First-principles data

## YScAuAg (space group F4̄3m), (110) facet, 4.9 Å film
HSE06 results
calculated E_gap: 0.00 eV